Compound  Space group  System  Method  Remark  Result
InGa<sub>2</sub>Bi<sub>3</sub>  P3m1, #156  +0.8% (0001) biaxial strain  DFT (PBEsol)  -  ε<sub>⊥</sub> (normal to the (0001) plane) -0.615 %
ordered In<sub>0.75</sub>Sc<sub>0.25</sub>N  Pc, #7  at the lattice parameters of In<sub>3</sub>AlN<sub>4</sub>  DFT-LDA  doubtful  hole effective mass (harmonic mean over directions) 0.476 m_0
ordered MnSe<sub>0.25</sub>Te<sub>0.75</sub>  P-6m2, #187  -  MACE-MPA-0 (machine-learned potential)  -  cell volume per atom 23 Å3/atom
arsenic pentafluoride  I4/m, #87  +1% (001) biaxial strain  DFT-LDA  -  theoretical energy gap 3.9 eV